Simulation summary

crystal	space group	case	method	remark	result
cubic C (carbon)	#227	In at a substitutional site (In_C), overall spin moment 1 μB when the defect charge is 0, 0 μB when it is -1	r²SCAN	such values missed their lab check	emission width at 0 K (electron capture at charge 0) 0.26 eV
H* elimination from adsorbed Ni(iPr-amd)2 to give Ni(CH3CH(CH2)NC(CH3)NCH(CH3)CH3)(iPr-amd)* on Al/Ni-terminated NiAl(110) precovered with 3.0 C2H5/nm²	-	1.64 nm² cell, iPr-amd: N,N'-diisopropylacetamidinate	harmonic transition-state theory on optB88-vdW//rev-vdW-DF2	the same calculation in rev-vdW-DF2 missed its lab check on clean surfaces' barriers; the surface itself rearranges; any barrier to entering the layer is left out; may be too fast, as any rise to the separated fragments isn't counted	log10 of the reaction probability per collision from the gas (300 °C, if the layer doesn't block it) -7.0
α-aluminium oxide	-	Hf–Mg complex (Hf_Al–Mg_Al), charge +1, spin 1/2, about C1 symmetry, nucleus: Al with 6 O at 1.85 to 1.96 Å, 1.94 Å from the atom with the most spin	HSE	the isotropic part lacks core polarization	principal ²⁷Al hyperfine value (smallest in size) -11.6 MHz; principal ²⁷Al hyperfine value (middle in size) -14.1 MHz; principal ²⁷Al hyperfine value (largest in size) -14.2 MHz
OH-terminated m-ZrO2(-111) (4.5 bridging OH nm⁻²)	-	surface Zr atom (bonded to 6 O, and to C of the adsorbate; 1.2 Å below the adsorbate-free surface's top heavy atom) beside intact adsorbed MgCp2, 0.75 nm⁻² coverage	r2SCAN ΔSCF on r2SCAN+rVV10 geometries	its lab check passed, but had no case like this; partly dissociated, with a bond stretched by over 18%; a bond of the surface opens; less sure for a transition metal in a compound	initial-state part of the Zr 3d5/2 shift (relative to the substrate's own line) 0.26 eV
In-Ga-O in the amorphous phase (In:Ga at. ratio 3:1)	-	11 O atoms (those within 4 Å of the defect) at an O vacancy (charge +2; the missing O was bonded to 3 In; nearest metals In at 2.2 Å, In at 2.3 Å, In at 2.4 Å, Ga at 3.6 Å and Ga at 3.8 Å)	r²SCAN	not checked against measurements; a learned potential made the glass; includes a lasting rearrangement of the glass; without the cell's charged background, about 0.2 eV higher per unit of positive charge	mean initial-state O 1s binding-energy shift (relative to the same atoms without the defect) 0.27 eV
zircon-type hafnium orthosilicate	-	Sc incorporated on the Hf sublattice (Sc_Hf), charge +1, spin 1, about C1 symmetry, nucleus: Hf with 8 O at 2.06 to 2.28 Å, 4.07 Å from the atom with the most spin	r2SCAN on HSE06 geometries	a lower, rearranged state exists; the isotropic part lacks core polarization	isotropic ¹⁷⁷Hf hyperfine coupling a -8.17 MHz; axial ¹⁷⁷Hf hyperfine coupling b (A∥ = a + 2b) -0.29 MHz
reaction Ti(N(CH3)2)2Cl2* → Ti(CH3NCH2)(N(CH3)2)Cl2* + H* on Al-terminated Al3Ti(110) precovered with 8.6 Cl per nm²	-	surface cell area 1.4 nm²	harmonic transition-state theory on r2SCAN+rVV10//rev-vdW-DF2	the same calculation in rev-vdW-DF2 missed its lab check on clean surfaces' barriers; the surface itself rearranges; may include a further rebuilding of the surface; the layer is metastable; may be too fast, as any rise to the separated fragments isn't counted	log10 of the forward rate constant in s⁻¹ (200 °C) -1.6; log10 of the forward rate constant in s⁻¹ (300 °C) 0.8; log10 of the forward rate constant in s⁻¹ (400 °C) 2.5; log10 of the reaction probability per collision from the gas (300 °C, if the layer doesn't block it) -11.7
amorphous InGaZnO4 with 6.9 OH groups/nm²	-	C atom (bonded to 3 H and In; C-In 2.18 Å) of intact adsorbed (3-dimethylaminopropyl)dimethylindium, 0.86 nm⁻² coverage	r2SCAN+rVV10	one small patch, and a learned potential made the glass; the surface is metastable, as it has a lower form; partly dissociated, with a bond stretched by over 18%; a bond of the surface opens	bond length C-H 1.09 Å; height above the adsorbate-free surface's top heavy atom 3.6 Å